Computed values

Calculations on the (110) surface of LuAg4 in No. 87 (9.4-Å-thick slab) with DFT (r2SCAN) yield a DOS near EF (about ±0.2 eV) of 0.388 states/eV per atom.
Calculations on Nb4InC2Bi in No. 187 with BEEF-vdW yield a DOS near EF (about ±0.2 eV) of 0.491 states/eV per atom.
Calculations on ScNi5Al4 in No. 123 with LDA (VWN) yield a DOS near EF (about ±0.2 eV) of 0.493 states/eV per atom.
With rMS-RPBEl, we obtain for La5RuSe4 in No. 87 a DOS near EF (about ±0.2 eV) of 0.862 states/eV per atom.